Computed values

compound; symmetry; theory; remark; formation energy [eV atom⁻¹]
Ba2Se3S; Pc; DFT (LDA); -; -1.5
tetragonal CrMoO6; P4cc, #103; revPBE; doubtful: it includes the strain energy of another functional's geometry; -1.5